Calculated properties

crystal	space group	case	functional	remark	nearest-neighbour K–O distance, charge state +1 [angstrom]	Δr(K) from the lattice site, q = +1 [angstrom]
cubic SrTiO3	Pm-3m	K on Sr's site	HSE06	the perfect host is probably unstable at 0 K; this charge state isn't settled	2.73	0.02